| compound | space group | method | calculated E_g (direct) [eV] |
|---|---|---|---|
| Ag2B2TeS2Se | C2, #5 | MN15-L | 1.949 |